Simulation summary

Compound, Symmetry, Case, Theory, Remark, Result
cubic Mg-Sc-Pt-Ag compound MgScPtAg, F-43m, -, PBEsol, -, density of states within about 0.2 eV of the Fermi level 0.569 states/eV per atom; mean Fermi velocity 6.162 10⁵ m/s; shear modulus (Hill average) 38.42 GPa; Young's modulus (Hill average) 103.5 GPa; elastic constant C11 141.5 GPa; elastic constant C12 98.44 GPa
Mg2In, P-62m, -, PBEsol+D3, doubtful, density of states within about 0.2 eV of the Fermi level 0.338 states/eV per atom
monoclinic Au-Ag compound Au₃Ag₂, C2/m, "(001) biaxial strain, ε = +1.2%", r2SCAN+rVV10, -, "density of states within about 0.2 eV of the Fermi level 0.248 states/eV per atom; energy relative to the unstrained cell 1.661 meV/atom; mean in-plane stress, positive in tension 1.318 GPa"
tetragonal Fe-In compound Fe₈In, I4/mmm, -, LDA, -, density of states within about 0.2 eV of the Fermi level 1.007 states/eV per atom; spin polarisation near the Fermi level -23.04 %; largest spin moment on one atom 2.386 μB
tetragonal Sr-Ca-La-Ni compound SrCa₂LaNi, P4/mmm, "(100) biaxial strain, ε = -2.25%", r2SCAN+rVV10, -, density of states within about 0.2 eV of the Fermi level 0.718 states/eV per atom
tetragonal Pt-Au compound Pt₅Au, P4/mmm, -, HSE06, -, density of states within about 0.2 eV of the Fermi level 1.059 states/eV per atom
tetragonal Au-Cu compound Au₅Cu, P4/mmm, -, PBEsol, -, "density of states within about 0.2 eV of the Fermi level 0.308 states/eV per atom; Drude plasma energy (mean over directions) 8.473 eV; Drude plasma energy (in the basal plane) 8.559 eV; Drude plasma energy (along c) 8.299 eV; resistivity times mean free path, ρλ (mean over directions) 8.655 10⁻¹⁶ Ω m²; resistivity times mean free path, ρλ (in the basal plane) 8.398 10⁻¹⁶ Ω m²"
monoclinic Nb-Cr compound Nb₆Cr, C2/m, +1% axial strain along [100] at fixed cross-section, PBEsol, -, "density of states within about 0.2 eV of the Fermi level 1.279 states/eV per atom; energy relative to the unstrained cell 1.349 meV/atom; uniaxial stress, positive in tension 2.445 GPa"
hexagonal Ti₄AlN₂S, P-6m2, -, WC, -, density of states within about 0.2 eV of the Fermi level 0.506 states/eV per atom
PdAuIn2, P-3m1, -3% biaxial strain in the (0001) plane, HSE06, -, "density of states within about 0.2 eV of the Fermi level 0.428 states/eV per atom; mean Fermi velocity 9.367 10⁵ m/s; energy relative to the unstrained cell 5.429 meV/atom; mean in-plane stress, positive in tension -0.935 GPa"
trigonal Sr-La-Ag-Ga compound SrLaAg₂Ga₂, P-3m1, "ε_[11-20] = +1.2%, uniaxial", HSE06, -, "density of states within about 0.2 eV of the Fermi level 0.663 states/eV per atom; energy relative to the unstrained cell 0.687 meV/atom; uniaxial stress, positive in tension 0.835 GPa"
Al3W2Mo, P2/m, -, PBEsol, -, density of states within about 0.2 eV of the Fermi level 0.588 states/eV per atom; shear modulus (Hill average) 65.27 GPa; Young's modulus (Hill average) 174.7 GPa; Poisson's ratio (Hill average) 0.338; longitudinal speed of sound in a polycrystal 5.208 km/s; transverse speed of sound in a polycrystal 2.575 km/s
tetragonal europium manganese cobalt phosphide EuMnCoP₂, I-4m2, -, LDA+U, -, density of states within about 0.2 eV of the Fermi level 0.493 states/eV per atom; spin polarisation near the Fermi level 14.55 %; largest spin moment on one atom 6.684 μB
trigonal cobalt aluminum silicide Co₂AlSi₂, P-3m1, "(10-10) biaxial strain, ε = +0.75%", HSE06, -, "density of states within about 0.2 eV of the Fermi level 0.220 states/eV per atom; energy relative to the unstrained cell 1.876 meV/atom; mean in-plane stress, positive in tension 3.305 GPa"
YAu3B2, P6/mmm, -, r2SCAN+SOC, -, density of states within about 0.2 eV of the Fermi level 0.500 states/eV per atom
tetragonal zinc tantalum nitride ZnTaN₂, P4/mmm, -, AM05+SOC, -, density of states within about 0.2 eV of the Fermi level 0.202 states/eV per atom; mean Fermi velocity 8.084 10⁵ m/s
tetragonal Ba-Ca-Cd compound BaCa₄Cd, P4/mmm, "(001) biaxial strain, ε = +3%", PBEsol, -, "density of states within about 0.2 eV of the Fermi level 1.085 states/eV per atom; mean in-plane stress, positive in tension 0.744 GPa"
cubic Ru-Rh-Cd-Sn compound RuRhCdSn, F-43m, -, r2SCAN, -, density of states within about 0.2 eV of the Fermi level 0.331 states/eV per atom; mean Fermi velocity 7.007 10⁵ m/s
rhombohedral ordered Sn₀.₅Ge₂.₅C, R3m, "+1.5% (0001) biaxial strain, out-of-plane dimension fixed", TM, -, density of states within about 0.2 eV of the Fermi level 0.093 states/eV per atom
HfSc3Ir2, Fmm2, -, HSEsol, -, density of states within about 0.2 eV of the Fermi level 0.822 states/eV per atom
tetragonal gold tin antimonide Au₃SnSb₂, I4/mmm, -, r2SCAN, -, density of states within about 0.2 eV of the Fermi level 0.395 states/eV per atom
rhombohedral Cu-Al compound Cu₃Al, R-3m, -, r2SCAN, doubtful, density of states within about 0.2 eV of the Fermi level 0.267 states/eV per atom; mean Fermi velocity 7.951 10⁵ m/s
cubic Zr-V-W compound ZrV₄W, F-43m, -, PBEsol, -, density of states within about 0.2 eV of the Fermi level 1.458 states/eV per atom; shear modulus (Hill average) 29.46 GPa; Young's modulus (Hill average) 84.22 GPa; elastic constant C11 230.9 GPa; elastic constant C12 182.0 GPa; elastic constant C44 33.39 GPa
HfIr, P4/mmm, -, WC, -, density of states within about 0.2 eV of the Fermi level 0.761 states/eV per atom; mean Fermi velocity 5.061 10⁵ m/s